DFT results

crystal, symmetry, system, theory, remark, result
gaseous SbH2(vinyl), -, name: dihydrido(vinyl)antimony, binary-encounter-Bethe (BEB) theory on Hartree-Fock orbitals with an ωB97M-V threshold, not checked against measurements, maximum total electron-impact ionization cross section 10.3 Å²; electron energy at the ionization cross section maximum 62 eV
gas-phase reaction Ga(NH2)(NMe2)2 → Ga(NMe2)2 + NH2, -, -, ωB97M-V//PBE0-D3(BJ), not checked against measurements, ΔH_diss(298 K) of the bond 370.2 kJ/mol; Gibbs energy change on reaction at 298 K and 1 bar 322 kJ/mol; Gibbs energy change on reaction at 500 K and 1 bar 289 kJ/mol; Gibbs energy change on reaction at 700 K and 1 bar 257 kJ/mol
bare monoclinic HfO2(-111), -, "one impact of a neutral 15 eV Ar atom, incident along the normal, on a line that passes 0.80 Å from O 1.2 Å below the top and 1.59 Å from Hf 1.2 Å below the top, slab at 0 K, depths below the host's highest atom, negative above it", r2SCAN molecular dynamics, "the total energy wasn't well conserved; one trajectory, not a mean", projectile's kinetic energy 1.3 fs into the simulation 15.03 eV; projectile's kinetic energy 8.9 fs into the simulation 15.05 eV; projectile's kinetic energy 16.6 fs into the simulation 14.91 eV; projectile's kinetic energy 24.3 fs into the simulation 13.70 eV; projectile's kinetic energy 32.9 fs into the simulation 8.16 eV; projectile's kinetic energy 41.6 fs into the simulation 1.56 eV
clean Si(001)-2×1 having a lone gallium atom in the subsurface position just under the site, -, "reaction AsH3(g) → AsH2* + H* (dissociative adsorption) at the two atoms of one dimer (bare Si and bare Si), A = 2.36 nm² per surface cell", transition-state theory on HSE06-D3(BJ)//r2SCAN+rVV10, r2SCAN+rVV10 missed its lab check on barriers, "log₁₀ of the rate of crossing the barrier from the gas, per free site, in s⁻¹, at p = 1 Torr and T = 1000 °C 4.3"
amorphous Al₂O₃ surface with an OH density of 7.2 nm⁻², -, "dicarbonyl(methylcyclopentadienyl)(nitrosyl)molybdenum adsorbed on a full inhibitor layer of acetylacetone (enol) (bound by Hacac + OH* → C5H7O2* + H2O; 3.6 per nm²), A = 1.11 nm² per cell", HSE06-D3(BJ)//r2SCAN+rVV10, not checked against measurements; one patch of a glass that a learned potential made; the slab has a lower form, "adsorption energy for molecular (undissociated) adsorption, negative if favourable -0.65 eV"
"GaEt3 adsorbed on bare Ge(100), with buckled dimers (p(2×2))", -, "coverage 0.78 per nm², intact", ωB97M-V//r2SCAN+rVV10, "the same calculation in r2SCAN+rVV10 missed its lab check; at best metastable, as a reacted form is lower in r2SCAN+rVV10", E_ads (negative for stable adsorption) -1.21 eV
niobium trialuminide (Al₃Nb), "I4/mmm, #139", "vacant Nb site (Va_Nb), Strukturbericht D0_22", r2SCAN + dilute-defect thermodynamics, not checked against measurements, "effective energy of formation of the defect at low temperature, stoichiometric crystal 1.88 eV"
amorphous Ga-Zn oxide (Ga:Zn = 1:5), -, "O atom (neighbours Zn at 1.83 Å (which has 3 O), Zn at 1.89 Å (4 O), Zn at 1.94 Å (4 O), Zn at 2.25 Å (5 O); 2.66 Å from the defect) at interstitial H (charge 0; as H on metal; nearest metals Zn at 1.7 Å, Zn at 1.8 Å, Zn at 3.0 Å, Zn at 3.1 Å and Zn at 3.3 Å)", DFT-r2SCAN, a learned potential made the glass; this form is never the stable one in HSE06, ¹⁷O isotropic hfcc -19.9 MHz; oxygen-17 principal hyperfine parameter A of smallest magnitude 4.7 MHz; ¹⁷O hyperfine coupling Ayy (intermediate-magnitude principal value) 5.0 MHz; largest-magnitude ¹⁷O A-tensor principal component -69.4 MHz